First-principles data

HfZrS$_3$Se (space group #12), nanosheet, 1L | r2SCAN+D3(BJ) | harmonic average of the effective mass of holes over crystal directions 0.246 m₀
Hf$_4$ZrSe$_8$Te$_2$, nanosheet | HSE06 | VBM depth below vacuum 5.27 eV
Rb$_2$Cd$_2$SSe$_2$ (110) (space group #12), thickness t = 4.1 Å | PBEsol | calculated minimum direct band gap 2.096 eV
RuCuGa2 (space group P4/mmm), (110) surface, 6.6 Å film | TM (remark: doubtful: it includes the strain energy of another functional's geometry) | E$_{surf}$ 1.59 J m-2
Ru$_2$IrSi$_3$ (space group #123), V$_{Ir}^{×}$ center, periodic cell with 24 atoms | PBEsol | DOS within ~0.4 eV of E$_F$ 0.261 states/eV per atom
Mg$_2$Cd$_2$ZnTe$_5$ (space group #119), V$_{Te}^{×}$ center (next to 4 Cd), periodic cell with 50 atoms | M05 | calculated widest DOS gap near the Fermi level E$_F$ 2.986 eV | calculated occupied-unoccupied gap 2.986 eV
WMo2VTe8 (space group P1) | HSE06 | DOS within ~0.4 eV of E$_F$ 0.226 states/eV per atom | spin polarization near E$_F$ -14.02 % | largest atomic spin magnetic moment 1.691 μ_B
MnPd$_5$As (space group #123), Mn$_{i}^{×}$ center, periodic cell with 28 atoms | r²SCAN | DOS within ~0.4 eV of E$_F$ 0.276 states/eV per atom | spin polarization near E$_F$ 28.42 % | net spin magnetic moment per cell 23.78 μ_B | largest atomic spin magnetic moment 4.368 μ_B
CuC$_3$NH$_4$I (space group #2), nanosheet, 2 ML | rVV10 | cleavage energy E$_{cl}$ 0.28 J m-2
Ni$_6$ZnAl$_8$ (space group #148), O$_{i}^{×}$ center, periodic cell with 60 atoms | r²SCAN | maximum change in position of a host atom 0.265 Å
W$_3$GeSi$_5$ (space group #107) | N12 (remark: doubtful: it includes the strain energy of another functional's geometry) | formation energy -0.52 eV/atom
Hf$_3$Pd$_4$Si$_4$ (space group #71), Ge$_{Si}$ center (next to 6 Hf, 2 Pd and 1 Si), 25% Ge doping | LDA (VWN) | DOS within ~0.4 eV of E$_F$ 0.336 states/eV per atom
BaNiCu$_2$ (11$\bar{2}$0) (space group #166), thickness t = 4.2 Å | vdW-DF3-opt1 | work function Φ 3.57 eV
BaCaPtAl (space group #160), Sr$_{Ba}$ center, 1 of 7 replaced | HSEsol | DOS within ~0.4 eV of E$_F$ 0.717 states/eV per atom
RbPS$_3$ (110) (space group #71), thickness t = 10.7 Å | TASK | VBM depth below vacuum 5.48 eV
Ru$_2$GeSi (space group #4) | PBEsol | Hill shear modulus 99.29 GPa | modulus of elasticity (Hill average) 257.8 GPa | Hill-averaged Poisson ratio 0.298 | longitudinal sound speed in the polycrystalline material 6.088 km s⁻¹ | shear sound speed (polycrystalline) 3.265 km s⁻¹ | θ$_D$^el 455.9 K
CuAg3Si2S2Se4 (space group P1) | HSE06 | calculated energy band gap 1.85 eV
V$_{11}$Pt (001) (space group #71), thickness t = 12.4 Å | MEAM (force field) | E$_{surf}$ 2.59 J m-2
Zr$_2$TiNbN$_4$ (space group #187) | HSE06 | calculated energy band gap 0.00 eV
TaNbN (space group P-3m1) | HSE06 | DOS within ~0.2 eV of E$_F$ 0.349 states/eV per atom
Co$_2$AgCu$_2$ (space group #156) | mBEEF (remark: doubtful: it includes the strain energy of another functional's geometry) | formation energy 0.16 eV/atom
LaPtSiGe (space group #38) | r²SCAN | density ρ 8.846 g cm⁻³ | mean nearest-neighbour distance 2.660 Å | lattice parameter along the a axis 4.349 Å | unit cell dimension b 4.397 Å | unit-cell parameter c 17.07 Å | mean interatomic distance between silicon and its 3 nearest neighbouring atoms 2.481 Å
Zr3AlC2 MAX phase (space group P63/mmc), In substituting for Al, 1 in 6 | r²SCAN | substitution energy E$_{sub}$ -0.32 eV
Ba$_2$ZnBi$_2$ (100) (space group #36), thickness t = 7.3 Å | PBEsol | E$_{surf}$ 0.59 J m-2